DFT results

Ta substituting for Ru at the Σ3 (111)[1-10] symmetric tilt grain boundary in RuAl with the CsCl structure, substituting for Ru 1.2 Å from the boundary plane, one solute atom per 0.62 nm² by r2SCAN (remark: not checked against measurements) => energy change on moving the solute from a substitutional site in bulk RuAl to the segregation site -0.45 eV